Calculated properties

orthorhombic AlCuSeS (space group I212121), free carriers (electrons)
functional: HSE06+SOC
900 K Seebeck coefficient when doped to 1e+18 carriers per cubic centimeter: -491 μV/K
900 K Seebeck coefficient when doped to 1e+19 carriers per cubic centimeter: -300 μV/K
900 K Seebeck coefficient when doped to 1e+20 carriers per cubic centimeter: -154 μV/K

V2O3(SeO4)2 (space group C2/c), holes
functional: r²SCAN+SOC
900 K Seebeck coefficient when doped to 1e+18 carriers per cubic centimeter: 819 μV/K
900 K Seebeck coefficient when doped to 1e+19 carriers per cubic centimeter: 621 μV/K
900 K Seebeck coefficient when doped to 1e+20 carriers per cubic centimeter: 423 μV/K
900 K Seebeck coefficient when doped to 1e+21 carriers per cubic centimeter: 226 μV/K

orthorhombic Zn3Rb2S4 (space group Ibam), free carriers (electrons)
functional: HSE06+SOC
900 K Seebeck coefficient when doped to 1e+18 carriers per cubic centimeter: -468 μV/K
900 K Seebeck coefficient when doped to 1e+19 carriers per cubic centimeter: -274 μV/K
900 K Seebeck coefficient when doped to 1e+20 carriers per cubic centimeter: -112 μV/K

monoclinic Sn2AgAs3 (space group Cc), hole carriers
functional: r²SCAN+SOC
remark: The undoped crystal's own electrons and holes change the coefficient by 10 μV/K or more up to 10¹⁹ per cm³ at 300 K, up to 10²⁰ at 600 K and up to 10²⁰ at 900 K, and the second set's often at heavier doping and lower temperature too. Those values, of which some even have their sign reversed, hang on the overlap, and on giving electrons and holes the same relaxation time. r2SCAN can close a real gap. HSE06 gives these bands a gap of 0.04 eV
900 K Seebeck coefficient when doped to 1e+18 carriers per cubic centimeter: -50 μV/K
900 K Seebeck coefficient when doped to 1e+19 carriers per cubic centimeter: -40 μV/K
900 K Seebeck coefficient when doped to 1e+20 carriers per cubic centimeter: 50 μV/K
900 K Seebeck coefficient when doped to 1e+21 carriers per cubic centimeter: 75 μV/K